DFT results

When a slab model of the tetragonal ZrO2 (101) surface (P42/nmc, free-standing, 3 cation layers) (pristine surface, indexed using lattice parameters 3.6, 3.6 and 5.2 Å) is calculated with one-shot HSE06 on r²SCAN+rVV10 orbitals and geometries (remark: not checked against measurements; the k-mesh can miss a band edge), the ionisation energy (mean of both faces) is 7.90 eV, the electron affinity (mean of both faces) is 2.41 eV and the calculated band gap (counting any surface states) is 5.49 eV.
When the reaction SiH3OCH(CH2N(CH3)2)(CH3)* → dmap* + SiH3* on Cu(111) (dmap: 1-dimethylamino-2-propoxide) is calculated with optB88-vdW//rev-vdW-DF2 (remark: not checked against measurements), the reaction energy (each species adsorbed separately) is 0.00 eV.
We ran PBE0-D3(BJ)/SMD//B3LYP-D4 on the oxidation of the Si–Ge bond in the SiGe cluster model SiH2(GeH3)-GeH3 by H2SO5 in aqueous solution (3 more explicit waters, c(etchant) = 1 mol/L, etchant preassembled, oxidation in one step) (remark: this method missed its lab check; ωB97M-V's barriers for Ge and SiGe are far above those from measured etch rates) and found that its Gibbs energy barrier at 25 °C (largest rise from the reactants or any minimum reached first) is 114.3 kJ/mol and its log10 of the Eyring rate per bond in s⁻¹ (25 °C, 1 mol/L of preassociated etchant) is -7.2.
We ran HSE06 on an H atom in an interstitial position near the boundary between orthorhombic Hf0.5Zr0.5O2(100) and amorphous SiO2 (4.1 Å into the orthorhombic Hf0.5Zr0.5O2 from interface 2, bonded to 1 O at charge +1, bonded to 1 Hf + 2 Zr at charge -1) (remark: one site in one model; a metastable level; the H stays a proton, with its electrons on the stack's own atoms; this method missed its lab check; includes rebonding) and found that its vertical level above valence band of orthorhombic Hf0.5Zr0.5O2 (charge 0 to -1) is 5.71 eV, its relaxation energy after the vertical transition (charge 0 to -1) is 3.13 eV, its vertical level above valence band of orthorhombic Hf0.5Zr0.5O2 (charge -1 to 0) is 0.43 eV, its relaxation energy after the vertical transition (charge -1 to 0) is 2.15 eV and its mass-weighted displacement ΔQ between the charge states (0/-1) is 10.0 amu^½ Å.
We ran r²SCAN+rVV10 on monoclinic HfO2, space group P21/c (+2% biaxial strain relative to the polar phase's (001) plane, lowest-energy orientation for this phase) (remark: not checked against measurements) and found that its shortest edge of the pseudocubic cell is 5.115 Å, its middle edge of the pseudocubic cell is 5.119 Å and its longest edge of the pseudocubic cell is 5.336 Å.
We ran r²SCAN on an O atom (bonded to 1 In and 2 Ga; 3.42 Å from the defect) at interstitial H (charge +1; as a hydroxyl; nearest metals Ga at 2.5 Å, In at 2.6 Å, In at 2.8 Å, Zn at 2.8 Å and Ga at 2.8 Å) in InGaZnO4 (amorphous) (remark: not checked against measurements; a learned potential made the glass; without the cell's charged background, about 0.2 eV higher per unit of positive charge; with the core hole its sign may differ) and found that its initial-state O 1s binding-energy shift (relative to its element's mean in the defect-free film) is 0.06 eV and its initial-state O 1s binding-energy shift (relative to the same atom without the defect) is 0.14 eV.
We ran r²SCAN on the Σ75 (7-51)[11-2] symmetric tilt grain boundary in bcc W and found that its radius of the largest interstitial hole, to the nearest nucleus is 2.15 Å.
We ran HSE06 on r²SCAN geometries on an O atom (bonded to 2 In and 1 Ga; 3.00 Å from the defect) at an O vacancy holding one H (charge -1; as H on metal; the missing O was bonded to 4 In; nearest metals Ga at 1.6 Å, In at 2.2 Å, In at 2.3 Å, In at 2.6 Å and In at 3.7 Å) in amorphous indium-gallium oxide (3:1 In:Ga) (remark: such values missed their lab check; a learned potential made the glass; it may ionize in a larger cell; metals trap two of the electrons, and in HSE06 such forms are almost never as stable as charge +1) and found that its quadrupole coupling C_Q of ¹⁷O is 4.11 MHz.